With Stillinger-Weber (force field), we obtain for Hg2TeSe [P-4m2] a bulk modulus of 46 GPa.
With PET-OMat-S (machine-learned potential), we obtain for MgMn6Al3As3 [P-6m2] a bulk modulus of 106 GPa.
Calculations on PdAuCu$_{2}$Sn$_{2}$ intermetallic [I4mm, No. 107] with PET-OMAD-S (machine-learned potential) yield a bulk modulus of 113 GPa.
With PET-OMAD-S+D3(BJ) (machine-learned potential), we obtain for zinc cadmium mercury selenide (Zn$_{2}$CdHgSe$_{4}$) [P-42m, No. 111] a bulk modulus of 62 GPa.
With revPBE, we obtain for fcc Cu a bulk modulus of 128 GPa. Experiment gives Cu (Fm-3m) a bulk modulus of 140 GPa (fcc).
Calculations on luzonite-type In$_{0.25}$Ga$_{0.75}$P [P-43m, No. 215] with GFN1-xTB (tight binding) yield a bulk modulus of 72 GPa.
Calculations on Ti$_{2}$FeS$_{2}$Se$_{2}$ [C2/m, No. 12] with PET-OMat-S (machine-learned potential) yield a bulk modulus of 87 GPa.
Calculations on ordered Ta$_{0.5}$Nb$_{0.5}$N [P-6m2, No. 187] with PBEsol yield a bulk modulus of 354 GPa.
With PET-OMat-S (machine-learned potential), we obtain for iron nickel boride (Fe$_{3}$NiB$_{2}$) [Fmm2, No. 42] a bulk modulus of 221 GPa.
With SevenNet-0 (machine-learned potential), we obtain for ordered Sn$_{0.375}$Si$_{0.625}$ [R3, No. 146] a bulk modulus of 48 GPa.
With PBE, we obtain for calcium tin sulfide (CaSn$_{3}$S$_{4}$) [Pm-3m, No. 221] a bulk modulus of 56 GPa.
With PET-MAD-S 1.6 (machine-learned potential), we obtain for WTaCN [Cm, No. 8] a bulk modulus of 284 GPa.
Calculations on W$_{5}$Re$_{2}$ intermetallic [C2/m, No. 12] with PET-OMat-S (machine-learned potential) yield a bulk modulus of 304 GPa.
Calculations on lithium aluminum indium selenide (Li$_{2}$AlInSe$_{4}$) [I-4, No. 82] with PBE yield a bulk modulus of 34 GPa.
Calculations on body-centered tetragonal In with r2SCAN yield a bulk modulus of 42 GPa. Experiment gives it a bulk modulus of 39.1 GPa (piston-cylinder compression).
Calculations on Cr3Si-type PtNb$_{3}$ with r²SCAN+rVV10 yield a bulk modulus of 222 GPa.
Calculations on ordered Sr$_{0.75}$Ca$_{0.25}$Mg$_{2}$ [P3m1, No. 156] with PET-MAD-S 1.6 (machine-learned potential) yield a bulk modulus of 25 GPa.
With PBEsol, we obtain for indium aluminum oxide (InAlO$_{3}$) [R3m, No. 160] a bulk modulus of 197 GPa.
With SevenNet-0 (machine-learned potential), we obtain for yttrium scandium niobium oxide (YScNb$_{2}$O$_{8}$) [P2, No. 3] a bulk modulus of 128 GPa.
With PBEsol, we obtain for TiNiSi2 [P4/mmm] a bulk modulus of 171 GPa.
With PBE, we obtain for ordered InAs$_{0.5}$Sb$_{0.5}$ [P3m1, No. 156] a bulk modulus of 41 GPa.
Calculations on hafnium cobalt nickel silicide (HfCoNiSi$_{2}$) [P4/nmm, No. 129] with PET-OMat-S (machine-learned potential) yield a bulk modulus of 180 GPa.
Calculations on GaVC₂ [P6₃mc, #186] with PBEsol yield a bulk modulus of 172 GPa.
Calculations on molybdenum tungsten nitride (MoW$_{2}$N$_{3}$) [R32, No. 155] with PET-MAD-S 1.6 (machine-learned potential) yield a bulk modulus of 324 GPa.